Computed values

Task: estimate the r2SCAN result for a Zn atom (bonded to 5 O at 1.94 to 2.46 Å) in InGaZnO4 quenched into the amorphous state at 270 K ps⁻¹ (pristine, quenched model 2) (remark: such values missed their lab check; a learned potential made the glass).
Answer: quadrupole coupling C_Q of ⁶⁷Zn -21.7 MHz and field-gradient asymmetry η 0.79